Simulation summary

- Hf2Mo (space group Cmcm, No. 63): DFT-PBEsol density of states within about 0.2 eV of the Fermi level 1.158 states/eV per atom, shear modulus (Hill average) 47.33 GPa, Young's modulus (Hill average) 127.2 GPa, Poisson's ratio (Hill average) 0.343, longitudinal speed of sound in a polycrystal 3.891 km/s, transverse speed of sound in a polycrystal 1.901 km/s
- Fr2NaTlF6 (space group Fm-3m, No. 225): LDA+SOC lowest optical phonon at the zone centre (negative if imaginary) 58.87 cm⁻¹
- Pb4CGe3 (space group P-4m2, No. 115), -3% (001) biaxial strain: DFT (r2SCAN) computed band gap 0.00 eV
- Cu2HgZrSe2Te2 (space group Fmm2), +2% biaxial strain in the (100) plane: PET-OMat-S (machine-learned potential) volume 28.4 Å³/atom